First-principles data

Within r2SCAN, Zr₆Co₁₆Al₇ (Fm3̄m) is found to have a NN Co–Al separation of 2.39 Å and a NN Zr–Co separation of 2.75 Å. Within r2SCAN, Heusler Co₂TiGa is found to have a Co 3d partial density of states at the Fermi level per eV per Co atom of 0.25, a Ti 3d partial density of states at the Fermi level per eV per Ti atom of 0.28, a Ga 4s partial density of states at the Fermi level per eV per Ga atom of 0.008 and a Ga 4p partial density of states at the Fermi level per eV per Ga atom of 0.14.